Simulation summary

Task: estimate the r2SCAN result for Na<sub>2</sub>In<sub>3</sub>Ge<sub>3</sub> (P6<sub>3</sub>cm).
Answer: calculated E<sub>gap</sub> 0.00 eV